Simulation summary

## TlReO4 [I41/a]
r²SCAN+rVV10 results
net moment: 0.0 μB/atom

## orthorhombic Na2Mg2AlP3O12 [Iba2]
r2SCAN results
net moment: 0.0 μB/atom